YHfTaO6 (#33)
functional: HSE06
net spin moment: 0.0 μB per atom

RbNi12Be8CdAs4 (Pmmm)
functional: r²SCAN
net spin moment: 0.0 μB per atom

Ba4PoO6 (#167)
functional: r²SCAN
net spin moment: 0.0 μB per atom

NdTaO4 (#23)
functional: PBEsol
remark: 4f moments left out
net spin moment: 0.0 μB per atom

La4AgCu3O4Se4 (#111)
functional: r²SCAN
net spin moment: 0.0 μB per atom

ScFe6Sn6 (P6/mmm)
functional: r²SCAN
net spin moment: 0.0 μB per atom

CsNi2Si2 (#139)
functional: r²SCAN
net spin moment: 0.0 μB per atom

BaSnN2 (P212121)
functional: r2SCAN+rVV10
net spin moment: 0.0 μB per atom

RbBa23Co7O36(NO4) (#6)
functional: r2SCAN+U
remark: the magnetic order is undecided
net spin moment: 0.1 μB per atom

Gd8MnTa7O32 (C2)
functional: r²SCAN
remark: the magnetic order is undecided
net spin moment: 0.0 μB per atom

Hf4Zr8C8S5 (#187)
functional: r²SCAN
net spin moment: 0.0 μB per atom

Ta3C2S2 (#164)
functional: r²SCAN
net spin moment: 0.0 μB per atom

CsAlTiO4 (#33)
functional: r²SCAN
net spin moment: 0.0 μB per atom

Cu2WO4 (#15)
functional: r2SCAN+U+rVV10
net spin moment: 0.0 μB per atom

MgScInS4 (P-4m2)
functional: r2SCAN+rVV10
net spin moment: 0.0 μB per atom

orthorhombic Al2W3O12
functional: r²SCAN
net spin moment: 0.0 μB per atom

Pr2SeS2 (Pnma)
functional: HSE06+D3
remark: 4f moments left out
net spin moment: 0.0 μB per atom

Al4GeSe3 (#164)
functional: r²SCAN
net spin moment: 0.0 μB per atom

RhOs3Te8 (#148)
functional: r²SCAN
net spin moment: 0.0 μB per atom

YInTiO5 (#62)
functional: HSE06
net spin moment: 0.0 μB per atom

Ba26YO26N (#164)
functional: r²SCAN
net spin moment: 0.0 μB per atom

TlBa7V16O40(SeO3)8 (#6)
functional: r²SCAN
net spin moment: 0.0 μB per atom

Zn2TeSe (#122)
functional: HSE06
net spin moment: 0.0 μB per atom

Na2HfMoO6 (#163)
functional: r²SCAN
net spin moment: 0.0 μB per atom

Zr15C13O4 (#164)
functional: r²SCAN
net spin moment: 0.0 μB per atom

trirutile ZnTa2O6
functional: r²SCAN
net spin moment: 0.0 μB per atom

ZnAu2SiTe4 (#81)
functional: HSE06
net spin moment: 0.0 μB per atom

Na2PtCuAl4Si2 (#139)
functional: r²SCAN
net spin moment: 0.0 μB per atom

Na3Y4AgSe4S4 (#12)
functional: r²SCAN
net spin moment: 0.0 μB per atom

TaPd12 (#204)
functional: r²SCAN
net spin moment: 0.0 μB per atom

Sr16Ti6IrTaO32 (#123)
functional: r2SCANh
net spin moment: 0.0 μB per atom

In4Ga8O15(AsO4)2 (P321)
functional: r2SCAN+rVV10
net spin moment: 0.0 μB per atom